delafossite CuFeO2 [R-3m] / GGA-PBEsol (remark: doubtful: it relaxed to a cell whose proportions differ from the given one's by over 8%) / minimum optical phonon frequency ω_min at the Γ point (imaginary modes negative): 137.1 cm-1
ordered In0.5Al0.5P [P-4m2, no. 115], at 0.5 GPa / SevenNet-0 (machine-learned potential) / minimum optical phonon frequency ω_min at the Γ point (imaginary modes negative): 59.32 cm-1
Ta4NbW [C2/m, no. 12] / r²SCAN / minimum optical phonon frequency ω_min at the Γ point (imaginary modes negative): 108.2 cm-1
GaAl2P3 [P3m1], +3% uniaxial strain along [0001] / GGA-PBEsol / minimum optical phonon frequency ω_min at the Γ point (imaginary modes negative): 82.75 cm-1 / average κ_L at 300 K: 41.12 W/(m·K) / phonon thermal conductivity κ_ph in the plane normal to c at 300 K: 47.08 W/(m·K) / c-axis κ_lat at 300 K: 29.19 W/(m·K) / mean phonon thermal conductivity κ_ph at 300 K, excluding phonon-isotope scattering: 42.04 W/(m·K)